DFT results

Formula & Case & Functional & Remark & Result \\
\hline
a free-standing (010) film of 6 cation layers cut from polar orthorhombic (Pca21) HfO2 & polar axis c, 2×1 cell, bare, doped with 1 Ti for Hf per 53 Å² cell, dopants in the outermost cation layer at the face with the higher vacuum level before doping & r2SCAN on r2SCAN+rVV10 geometries & not checked against measurements & solution energy relative to rutile TiO$_{2}$ and monoclinic HfO$_{2}$ -0.659 eV per Ti; vacuum-level step of the doped film minus that of the undoped film (each as the originally higher-level face minus the other) -0.20 eV \\
free-standing ZrO$_{2}$ slab (parent phase: monoclinic P21/c, orientation: (-111), cation layers: 6) & with 2 H2O taken up on each face, doped with 1 Ti for Zr per 44 Å² cell, dopants in the middle layers & one-shot HSE06 on r2SCAN+rVV10 orbitals and geometries & not checked against measurements & solution energy relative to rutile TiO$_{2}$ and monoclinic ZrO$_{2}$ 0.452 eV per Ti \\